Computed values

Compound, System, Theory, Remark, Change in adsorption energy from the clean surface (positive if weaker) [eV]
(CH3)2NNH2 on Ru(0001) with 1.9 chd nm⁻² preadsorbed, "1.59 nm² cell, chd: 1,3-cyclohexadiene", rev-vdW-DF2, this method missed its lab check on clean surfaces; the clean surface's cell may differ in width, 0.52
OH adsorbed on Mo(321) precovered with 1.2 C6H6 per nm², 1.67 nm² cell, rev-vdW-DF2, this method missed its lab check on clean surfaces; the clean surface's cell may differ in width, 0.08
MoO2Cl2 adsorbed on Si-terminated Mo3Si(110) precovered with 7.4 Cl per nm², slab area 1.35 × 10⁻¹⁴ cm² per cell, rev-vdW-DF2, "this method missed its lab check on clean surfaces; the layer rearranges into a higher form than its reference, and a lower one may exist; it may split as it lands", 1.96
H2O2 adsorbed on the Ir(111) surface precovered with 7.8 × 10^14 CO/cm², slab area 1.03 × 10⁻¹⁴ cm² per cell, rev-vdW-DF2, this method missed its lab check on clean surfaces; it binds differently on the clean surface, 0.28
Ni(CO)4 adsorbed on Si-terminated NiSi2(111) precovered with 15.6 Ni per nm², slab area 1.15 × 10⁻¹⁴ cm² per cell, rev-vdW-DF2, this method missed its lab check on clean surfaces; an adsorbed state may be short-lived; it may split as it lands; it binds differently on the clean surface, -0.77
"Ni(CO)4 at Ni-terminated Ni2Si(100) (δ phase, b < a < c axis convention) precovered by 13.4 Si per nm²", slab area 1.05 × 10⁻¹⁴ cm² per cell, optB88-vdW//rev-vdW-DF2, the same calculation in rev-vdW-DF2 missed its lab check on clean surfaces; the surface itself rearranges; an adsorbed state may be short-lived; it may split as it lands, 0.95
SiH4 adsorbed on Si-terminated CoSi2(111) precovered with 3.4 acac per nm², "1.49 nm² cell, acac: acetylacetonate", rev-vdW-DF2, this method missed its lab check on clean surfaces; the surface itself rearranges; the layer rearranges into a lower form than its reference; the layer has a lower arrangement that the search missed; the clean surface's cell may differ in width, 0.02
Si2Cl6 adsorbed on Ni/Si-terminated NiSi(111) precovered with 0.6 iPr-dad per nm², "1.54 nm² cell, iPr-dad: 1,4-diisopropyl-1,4-diazabutadiene", RPBE//rev-vdW-DF2, the same calculation in rev-vdW-DF2 missed its lab check on clean surfaces; the clean surface's cell may differ in width, 0.04
"SiH3SiH2SiH2/C6H6-covered tetragonal MoSi2(112) (Si-terminated, 1.8 C6H6/nm²)", slab area 1.65 × 10⁻¹⁴ cm² per cell, rev-vdW-DF2, this method missed its lab check on clean surfaces; an adsorbed state may be short-lived; the clean surface's cell may differ in width, 0.18
SiH3SiHSiH3 adsorbed on a CoSi(100) surface terminated by cobalt and silicon and already carrying 1.9 cyclopentadienyl ligands per square nanometer, slab area 1.56 × 10⁻¹⁴ cm² per cell, optB88-vdW//rev-vdW-DF2, the same calculation in rev-vdW-DF2 missed its lab check on clean surfaces; the clean surface's cell may differ in width, 0.27
"SiH3CH3 adsorbate on RuSi(110) in the CsCl structure, terminated by both Ru and Si, carrying 13.4 preadsorbed O per nm²", slab area 0.97 × 10⁻¹⁴ cm² per cell, RPBE//rev-vdW-DF2, the same calculation in rev-vdW-DF2 missed its lab check on clean surfaces; the surface itself rearranges; the layer rearranges into a lower form than its reference; it may split as it lands; may include a further rebuilding of the surface; it binds differently on the clean surface, 1.08
H2 on EtCp-precovered Rh(211) (2.2 EtCp/nm²), slab area 1.78 × 10⁻¹⁴ cm² per cell, rev-vdW-DF2, this method missed its lab check on clean surfaces; it may split as it lands; the search may have missed a lower arrangement of the layer; the clean surface's cell may differ in width; it binds differently on the clean surface, 0.47
Al(CH3)2Cl adsorbed on Al-terminated RuAl(100) precovered with 13.0 F per nm², slab area 1.07 × 10⁻¹⁴ cm² per cell, RPBE//rev-vdW-DF2, "the same calculation in rev-vdW-DF2 missed its lab check on clean surfaces; the surface itself rearranges; the layer rearranges into a higher form than its reference, and a lower one may exist; an adsorbed state may be short-lived; it binds differently on the clean surface", 0.62
Ti(CH3)Cl3 adsorbed on Al-terminated Al3Ti(110) precovered with 5.7 C2H5 per nm², 1.4 nm² cell, r2SCAN+rVV10//rev-vdW-DF2, the same calculation in rev-vdW-DF2 missed its lab check on clean surfaces; an adsorbed state may be short-lived; it binds differently on the clean surface, 1.94
Al(C2H5)3 adsorbed on Al-terminated γ-TiAl(110) precovered with 3.7 N(CH3)2 per nm², slab area 1.37 × 10⁻¹⁴ cm² per cell, r2SCAN+rVV10//rev-vdW-DF2, the same calculation in rev-vdW-DF2 missed its lab check on clean surfaces; it may split as it lands; an adsorbed state may be short-lived; the slab's lower magnetic state isn't used; it binds differently on the clean surface, 0.66
"Si3H8 adsorbed on an IrSi(011) slab (axes b < a < c), Si-terminated and precovered with 8.9 Cl per nm²", slab area 1.57 × 10⁻¹⁴ cm² per cell, optB88-vdW//rev-vdW-DF2, the same calculation in rev-vdW-DF2 missed its lab check on clean surfaces; an adsorbed state may be short-lived; it may split as it lands; it binds differently on the clean surface, 0.07